| Compound | Space group | System | Functional | Remark | Result |
|---|---|---|---|---|---|
| ScPt5In2 | I4/mmm | (001) in-plane biaxial strain of +1.5% | PET-OMAD-S (machine-learned potential) | - | E_strain 4.100 meV per atom; avg. in-plane stress (+ = tension) 2.537 GPa |
| CaPtPd2 | P4/mmm | - | MS-PBEl | - | density of states N(E) averaged over approximately EF ± 0.2 eV 0.912 states/eV per atom; mean carrier speed at the Fermi energy 3.466 10⁵ m/s |
| Co3PdGe4 | C2/m | - | SevenNet-0 (machine-learned potential) | - | Voigt–Reuss–Hill shear modulus 35.12 GPa; Young's modulus (Voigt–Reuss–Hill average) 97.57 GPa; ν_VRH 0.389; longitudinal sound velocity vl (polycrystalline) 4.764 km s⁻¹; vt (polycrystal) 2.030 km s⁻¹; θD from elastic constants 283.6 K |
| TaMnNi6 | P4/mmm | - | TM | doubtful: it includes the strain energy of another functional's geometry | ΔHf -0.24 eV atom⁻¹ |
| Ta2Sn | P63/mmc | - | r2SCAN meta-GGA | - | V/N 18.9 Å³/atom |
| AlInGa2PSb3 | P1 | P1 configuration, 50% heteroatomic pairs | PET-MAD-S 1.6 (machine-learned potential) | - | ΔHf -0.24 eV atom⁻¹ |
| HgAlNO | Pmma | - | LAK | - | calculated E_gap 2.37 eV |
| YAlO2S | P4mm | -3.6% biaxial strain in the (001) plane, other dimensions held | LAK | - | median optical excitation energy 9.077 eV |
| Hf6NO | R-3 | - | TM | doubtful: it includes the strain energy of another functional's geometry | ΔHf -1.24 eV atom⁻¹ |
| A15 V3Pd | Pm-3n | +1.5% uniaxial strain along [111] | r2SCAN meta-GGA | - | density of states N(E) averaged over approximately EF ± 0.2 eV 1.501 states/eV per atom; E_strain 1.742 meV per atom; axial stress under uniaxial loading (tensile positive) 2.763 GPa |
| LaCeCu2Si2 | P-6m2 | - | MACE-MPA-0 (machine-learned potential) | - | ΔHf -0.59 eV atom⁻¹ |
| C2N2O6S2 | C2/c | - | r²SCAN+D3(BJ) | - | calculated E_gap 4.18 eV |
| Ti4AlGaC2 | P-6m2 | - | rVV10 | - | ΔHf -0.72 eV atom⁻¹ |
| MnAg3Se4 | I-42m | in the ferromagnetic phase | EV93 | - | magnetization M 0.25 μB per atom |
| C10H10Br2N2 | P-1 | at 3 GPa | rVV10 | doubtful | directionally averaged hole effective mass (harmonic mean) 2.232 m_0 |
| Y4FeRuCo2 | Pm | -0.75% biaxial strain in the (010) plane | HSE06 hybrid DFT | - | avg. in-plane stress (+ = tension) -0.536 GPa |